Simulation summary

Formula	Symmetry	Functional	Average distance d<sub>avg</sub> from Bi to the 21 nearest atoms [Å]	Average distance d<sub>avg</sub> from Sb to the 21 nearest atoms [Å]
La<sub>6</sub>BiSbO<sub>6</sub>	Cm, monoclinic	r²SCAN	3.825	3.814